When a surface O atom (bonded to Si, and to Hf of the adsorbate; 0.3 Å below the adsorbate-free surface's top heavy atom) beside the adsorbed product of the step O-Hf(NEtMe)3* + H2S → O-Hf(NEtMe)2(SH)* + HNEtMe (earlier: Hf(NEtMe)4 binds at O-H and loses NEtMe as HNEtMe) on α-cristobalite SiO₂(101) slab with single (Q3) silanols at a coverage of 4.9 nm⁻² (adsorbate coverage of 0.61 per nm²) is calculated with PBEsol ΔSCF on r2SCAN+rVV10 geometries (remark: its lab check passed, but had no case like this; the product may have lower forms), the core-level O 1s binding energy (from the vacuum level of the adsorbate-free surface, calibrated to one measured line) is 536.41 eV and the core-level O 1s binding-energy shift (relative to the substrate's own line) is -1.53 eV.
When barium titanate (BaTiO₃) (No. 99) (tetragonal perovskite structure, tensile loading in the [101] direction, all other stress components relaxed) is calculated with r2SCAN meta-GGA (remark: in r2SCAN the structure is unstable, or nearly so, even before it's strained), the transverse strain (along [010], at 1% tensile strain) is -0.4 %, the transverse strain (along [010], at 1.38% tensile strain) is -0.5 %, the transverse strain (along [010], at 1.75% tensile strain) is -0.7 %, the transverse strain (along [010], at 2.5% tensile strain) is -1.0 %, the transverse strain (along [010], at 5% tensile strain) is -2.0 % and the transverse strain (along [010], at 7.5% tensile strain) is -3.0 %.
We ran r2SCAN+rVV10 on ZrCp(NMe2)3 adsorbed on W(110), with half a layer of O in threefold hollows (2×1) (associative (non-dissociative) adsorption at 0.88 nm⁻²) (remark: at best metastable, as a reacted form is lower in r2SCAN+rVV10) and found that its deformation energy of the surface is 1.17 eV, its deformation energy of the adsorbate is 3.22 eV, its interaction energy of the deformed adsorbate and surface is -6.31 eV and its nonlocal dispersion term of the adsorption energy is -1.59 eV.
We ran r2SCAN+rVV10 on Si₄O₅N₂/Si(001) interface with a nearby oxygen vacancy (4.7 Å into the amorphous Si4O5N2 from interface 1, total charge 0, reaction: among the atoms of Si-Si + HF, a step that breaks F-H and forms Si-H and Si-F) (remark: one path at one site in one model; the start is hardly a minimum; may include a change elsewhere in the stack; the reactants have a lower arrangement; not checked against measurements) and found that its energy of the initial state relative to the neutral site alone and HF in the gas is 0.05 eV.
When the dissociation of adsorbed HCOOH into adsorbed CHOH and O on Rh(111) with 1.9 preadsorbed Cp ligands per nm² (A = 1.57 nm²) is calculated with harmonic transition-state theory on optB88-vdW//rev-vdW-DF2 (remark: the same calculation in rev-vdW-DF2 missed its lab check on clean surfaces' barriers; an adsorbed state may be short-lived), the log10 of the forward rate constant in s⁻¹ (200 °C) is 2.6, the log10 of the forward rate constant in s⁻¹ (300 °C) is 4.3 and the log10 of the forward rate constant in s⁻¹ (400 °C) is 5.4.
When aqueous-phase [Ni(CH₂N₅)₂(OH)(H₂O)₃]− (octahedral, triplet, ligand bound by 2 ring N; ligand, in any protonation state: 5-aminotetrazolate) is calculated with ωB97M-V/SMD//B3LYP-D4 with 12 explicit outer waters (remark: a species may have a lower form), the total intrinsic atomic orbital charge on the outer waters is -0.25 e.
When an In atom (bonded to 6 O; 3.73 Å from the defect) at interstitial H (charge -1; as H on metal; nearest metals In at 1.9 Å, In at 1.9 Å, In at 3.2 Å, In at 3.2 Å and In at 3.5 Å) in a-In-Zn-O (cation ratio In:Zn = 5:1) is calculated with HSE06 on r2SCAN geometries (remark: such values missed their lab check, which had only other elements; a learned potential made the glass; usually not the lowest form at this charge; includes a lasting rearrangement of the glass), the quadrupole coupling C_Q of ¹¹⁵In is -234 MHz.
We ran HSE06 hybrid DFT on a Li substitutional on Ce (LiCe) in ceria (CeO₂) (remark: a further charge may be stable) and found that its highest stable charge is 3 e and its lowest stable charge is -3 e.
We ran r2SCAN meta-GGA on an Al substitutional on Ga next to a Si substitutional on Ga (AlGa–SiGa) in gallium nitride (GaN) (charge +1, Cs symmetry, local vibrational mode: the 7th highest of 9 found about its light atoms, in a phonon gap) (remark: its lab check passed, but had no case like this; further local modes may be missing) and found that its harmonic wavenumber is 396 cm-1 and its harmonic wavenumber (³⁰Si in place of ²⁸Si at the defect's Si) is 392 cm-1.
We ran HSE06 ΔSCF on r2SCAN geometries on a Zn atom (neighbours O at 1.94, 2.02, 2.03, 2.06 and 2.29 Å; nearest metal Zn at 2.97 Å; 2.92 Å from the defect) at interstitial H (charge +1; as a hydroxyl; nearest metals Zn at 2.3 Å, Zn at 2.5 Å, In at 2.7 Å, In at 2.7 Å and In at 2.7 Å) in a-In-Zn-O (cation ratio In:Zn = 1:2) (remark: not checked against measurements; a learned potential made the glass; without the cell's charged background, about 0.2 eV higher per unit of positive charge) and found that its core-level Zn 2p binding-energy shift (relative to its element's mean in the defect-free film) is -0.07 eV.
We ran r2SCAN meta-GGA on C trapped at a vacancy of Si in titanium disilicide (TiSi₂) (No. 63) (most stable of the nonequivalent Si vacancy sites, C with 2 Si and 2 Ti neighbors) and found that its Bader charge of C is -2.08 e and its Bader volume of C is 15.3 Å³.
We ran PBEsol on rescaled r2SCAN geometries on a free-standing 0.44 nm diameter [110] nanowire of Os₂Al₃ (No. 139) (5 atoms per unit cell, composition Al₃Os₂) (remark: partly reconstructed from the ideal cut) and found that its largest atomic magnetic moment is 0.14 μB, its lowest atomic magnetic moment (negative if opposed to the largest) is 0.03 μB and its net sum of the atomic magnetic moments (per 5-atom cell) is 0.31 μB.